Simulation summary

[r2SCAN+rVV10] BaZnO2 (P3121): bulk elastic modulus = 96 GPa
[r2SCAN+rVV10] tetragonal LiSrN (P4_2/mmc): shear modulus = 29 GPa, Young modulus = 76 GPa
[DFT (r2SCAN)] orthorhombic CeRu2OsB2 (Cmmm): formation enthalpy = -0.50 eV/atom
[r2SCAN+U, scaled to measurement] AgMg2InS4 (Pmn21): Mn²⁺ emission energy (r2SCAN+U) = 2.17 eV
[hybrid DFT (HSE06)] monoclinic Cd3ClF5 (P2/m): theoretical energy band gap = 4.22 eV
[QSGW] monoclinic HfSe2S (P2_1/m): theoretical energy band gap = 1.28 eV
[DFT (r2SCAN)] BaMg4Si3 (P4/mmm), (102) surface: surface energy σ = 0.76 J/m²
[an estimate of Ce³⁺'s light (r2SCAN+U ΔSCF and a learned potential's force constants, scaled to measurement)] Cs2CaH4 (I4/mmm): estimated photon energy of 5d → 4f emission from trivalent cerium = 2.01 eV
[DFT (r2SCAN)] orthorhombic ZrSi2 (Cmcm): theoretical density = 4.87 g/cc, cohesive energy E_c = 5.67 eV/atom, DOS at E_F = 0.213 per eV per atom [expt.: density = 4880 kg/m³ (orthorhombic)]
[G0W0 with the Wannier-Mott model (from r2SCAN)] PrSF (P4/nmm): lowest direct exciton energy (G0W0+BSE) = 2.81 eV
[r2SCAN+U] triclinic Mg4Mn5Te3O18 (P-1): volume = 11.7 Å³ per atom
[DFT (r2SCAN)] tetragonal Ba3Sc2O6 (I4/mmm): theoretical density = 5.39 g/cc, energy relative to the most stable decomposition products = -11 meV per atom, cohesive energy E_c = 6.15 eV/atom
[DFT (r2SCAN)] tetragonal Zr3Ge(310) surface (P4_2/n): work function = 3.42 eV
[DFT (r2SCAN)] ScHf4N5 (R-3m): bulk elastic modulus = 267 GPa
[HSE06 with spin-orbit coupling] rhombohedral PbSnTe2 (R-3m): theoretical energy band gap = 0.06 eV
[r2SCAN+rVV10] Ce3TlO (Pm-3m) (remark: the magnetic order is undecided): maximum local moment m_max = 0.89 Bohr magnetons, saturation magnetisation μ_0M_s = 0.00 T, Fermi-level spin polarization magnitude = 0.00 %, energy of the lowest non-ferromagnetic order relative to the ferromagnetic state = -17 meV per magnetic atom
[DFT (r2SCAN)] orthorhombic TlTiWO5F(011) surface (Ima2): surface energy σ = 0.65 J/m²
[DFT (r2SCAN)] inverse trirutile Cr2MoO6: theoretical density = 5.33 g/cc, energy relative to the most stable decomposition products = 15 meV per atom, cohesive energy E_c = 5.57 eV/atom
[DFT (r2SCAN)] triclinic CuMg7In8F40(01-1) surface (P-1): surface energy σ = 0.47 J/m²
[the study of a defect (r2SCAN, against HSE06's band edges, with one trapped carrier's self-interaction removed)] tetragonal Ag6SiO4(SO4) (I4_1/amd), interstitial Cl atom (Cl_i): E_form (mid-gap Fermi level, growth conditions favoring the defect) = 2.00 eV, ΔE_f of the interstitial (E_F at mid-gap, μ of the pure element) = 0.73 eV
[hybrid DFT (HSE06)] orthorhombic MgHf2O5 (Cmcm): formation enthalpy = -3.40 eV/atom
[r2SCAN+U, for its lowest face] tetragonal NiAs2O4 (P4_2/mbc): surface energy = 0.36 J/m², surface ionization energy = 6.25 eV
[r2SCAN+rVV10] orthorhombic La3CdO (Imma): shear modulus = 34 GPa, Young modulus = 87 GPa
[hybrid DFT (HSE06)] CaSm2Mo4O16 (C2/c): volume = 13.9 Å³ per atom
[hybrid DFT (HSE06)] monoclinic Mn2Ge3O8 (C2/m): maximum local moment m_max = 4.19 Bohr magnetons, saturation magnetisation μ_0M_s = 0.00 T, energy of the lowest non-ferromagnetic order relative to the ferromagnetic state = -3 meV per magnetic atom
[DFT (r2SCAN)] NaPt4S8 (R-3m): shear modulus = 12 GPa, Young modulus = 33 GPa
[r2SCAN+rVV10] tetragonal La2GeS (I4_1/amd): magnetic moment = 0.00 μB/atom
[DFT (r2SCAN)] Cu2NiO3 (Pmmn), (001) surface: r²SCAN adsorption energy of H = -0.22 eV, r²SCAN adsorption energy of S = 1.13 eV, r²SCAN adsorption energy difference ΔE_H* − ΔE_S* = -1.35 eV
[DFT (r2SCAN)] orthorhombic Cu3ScO6 (Cmmm): theoretical E_g^dir = 0.47 eV
[r2SCAN+rVV10] Cs2HgSnTe4 (I-42m): magnetic moment = 0.00 μB/atom
[DFT (r2SCAN)] VNi (I41/amd), (105) surface: surface energy σ = 2.66 J/m²
[r2SCAN+U] FeO (I-4m2): formation enthalpy = -1.37 eV/atom [expt.: FeO (wüstite, Fm-3m): formation enthalpy = -272 kJ/mol, or -1.41 eV/atom (298.15 K, actual composition about Fe0.95O)]